Simulation summary

1. rhombohedral MgY₂HfO₆ (magnesium yttrium hafnium oxide) (R3̄, no. 148): LDA stiffness matrix element C13 44.93 GPa, stiffness matrix element C33 134.9 GPa, stiffness matrix element C44 50.30 GPa, Poisson's ratio from the Hill-averaged bulk and shear moduli 0.253, polycrystalline longitudinal sound velocity 5.799 km/s, isotropic aggregate VS 3.337 km/s
2. rhombohedral intermetallic Ti₃Mo₃IrCu (R3, no. 146): PET-MAD-S 1.6 (machine-learned potential) (remark: without LO-TO splitting) highest phonon wavenumber at q = 0 (without LO–TO splitting) 311 1/cm